Within r2SCAN+rVV10, the band of the Si-H stretch of SiH2 bonded to I and O (2 modes per cell) at the reacting site after the step O-H* + SiH2I2 → O-SiH2I* + HI on amorphous SiO2 surface with 4.1 OH groups per nm² (1.5 nm² surface cell) (remark: one small patch, and a learned potential made the glass; the product may have lower forms) is found to have a mean length of the bonds involved in the stretch of 1.473 Å and a k∥ (Cartesian, interatomic, along the bond) of 17.8 eV/Å².
Within r2SCAN on HSE06 geometries, substitutional Co on the Hf site in monoclinic hafnium oxide (charge -1, spin 2, about C1 symmetry, nucleus: O with 1 Co at 1.92 Å and 2 Hf at 2.04 to 2.12 Å, 1.92 Å from the atom with the most spin) (remark: in a test radical the isotropic part was over 25% off the all-electron value) is found to have an isotropic hyperfine interaction with the oxygen-17 nucleus of -21.6 MHz and an A_dip(¹⁷O) (A∥ = A_iso + 2A_dip) of -4.48 MHz.
Within r2SCAN ΔSCF on r2SCAN+rVV10 geometries, a Cl atom (bonded to Ta, and to Zn of the surface) of intact adsorbed TaCl5 on amorphous InGaZnO4 with a surface OH density of 6.9 nm⁻² (surface coverage 0.86 nm⁻²) (remark: its lab check passed, but had no case like this; one small patch, and a learned potential made the glass; the surface is metastable, as it has a lower form; at best metastable, as a reacted form is lower; a bond of the surface opens) is found to have an EB(Cl 2p3/2) (adsorbate-free surface E_vac = 0, calibrated to one experimental line) of 203.71 eV.
Within CCSD(T)//ωB97X-D3(BJ), the gas-phase dissociative electron attachment e⁻ + Ca(O2CH) → Ca + O2CH⁻ (remark: not checked against measurements) is found to have a thermochemical threshold Eth(0 K) of 1.27 eV.
Within r2SCAN+rVV10, a free-standing brookite TiO2(100) slab with 6 cation layers (indices referred to a 9.2 × 5.4 × 5.1 Å cell, in-plane lattice parameters optimized, as-cut areas used, clean surfaces) (remark: not checked against measurements) is found to have a lower principal in-plane strain from the bulk's lattice (positive if tensile) of 0.36 %, a higher principal in-plane strain from the bulk's lattice (positive if tensile) of 2.88 % and an energy gained by relaxing the in-plane lattice of 18.1 meV per cation.
Substitutional Mo on the Zr site in m-zirconia (total spin moment of 2 μB in the 0 charge state and 3 μB in the -1 charge state) was studied in HISS (remark: the host also self-traps holes; such values missed their lab check), where its vertical PL energy, valence band hole captured by the defect at q = -1 equals 2.96 eV and its vertical absorption energy for exciting a valence band electron to the defect at charge 0 equals 5.84 eV.
the reaction Mo(CH2CHCH2)Cp(CO)2(g) + 3/2 (CH3)2NNH2(g) → Mo(s) + 13/6 CH3CHCH2(g) + 3/2 CH3NCH2(g) + 3/2 HCN(g) + 2 CO(g) was studied in ωB97M-V with measured sublimation enthalpies (remark: this method missed its lab check), where its reaction enthalpy at 298 K equals 1.37 eV.
Ta2AlC MAX phase in P6_3/mmc, #194 (no grain boundaries, completely diffuse surface scattering, orientation average) was studied in r2SCAN with spin–orbit coupling + a Boltzmann size-effect model (remark: not checked against measurements; its bulk resistivity comes from a calculation that missed its lab check), where its ρ(295 K) of a square wire, w = h = 5 nm equals 96.1 μΩ·cm, its ρ(295 K) of a square wire, w = h = 10 nm equals 65.9 μΩ·cm, its ρ(295 K) of a square wire, w = h = 20 nm equals 50.6 μΩ·cm and its ρ(295 K) of a square wire, w = h = 50 nm equals 41.7 μΩ·cm.
Within DFT (LDA), wurtzite GaN co-doped with Zn (4.17% of cation sites) and Si (4.17% of cation sites) (single-domain, fully relaxed Ga44Zn2Si2N48 supercell, one special quasi-random structure) (remark: the same calculation in r2SCAN+rVV10 missed its lab check) is found to have a piezoelectric tensor component d33 of 2.7 pm/V, a piezoelectric tensor component d31 of -1.5 pm/V, a piezoelectric tensor component d15 of -3.3 pm/V and a film piezoelectric modulus d33,f under substrate clamping, along c of 1.98 pm/V.
Within DFT (LDA), orthorhombic Pca2_1 HfO2 doped with Sn on 3.12% of the cation sites, with uncompensated vacancies on 1.56% of the O sites (zero stress, single Hf31SnO63 SQS, single domain, axis 1 ∥ long axis, axis 3 ∥ P (fluorite reference)) (remark: not checked against measurements) is found to have a piezoelectric tensor component d33 of -2.3 pm/V, a piezoelectric tensor component d31 of -1.7 pm/V, a piezoelectric tensor component d32 of -2.3 pm/V, a piezoelectric tensor component d15 of -2.0 pm/V, a piezoelectric tensor component d24 of 7.7 pm/V and a film piezoelectric modulus d33,f under substrate clamping, along c of -3.59 pm/V.
Al on W's site in Al5W in P6322 was studied in r2SCAN + dilute-defect thermodynamics (remark: not checked against measurements), where its effective formation energy at 300 °C in the stoichiometric crystal equals 1.47 eV, its apparent defect formation energy at 300 °C, 0.2 at.% excess Al equals 0.00 eV and its apparent defect formation energy at 300 °C, 0.2 at.% excess W equals 3.27 eV.
Within rev-vdW-DF2, C on Se's site in free-standing monolayer PdSe2 (pentagonal) (remark: such values missed their lab check) is found to have a (0/−1) charge transition level above the VBM of 1.60 eV, a (0/−1) charge transition level below the CBM of -0.21 eV and an ε(0/-1) vs. vacuum of -4.00 eV.